DFT results

h-BN (P6₃/mmc, #194), N_B–Mg_B, at the measured lattice, charge +2, spin 1/2, about C1 symmetry, nucleus: B with 3 N at 1.43 to 1.44 Å, 1.43 Å from the atom with the most spin; r²SCAN on HSE06 geometries; ¹¹B nuclear quadrupole coupling eQV_zz/h: 3.77 MHz; atomic spin population (Voronoi partitioning): -0.006 electrons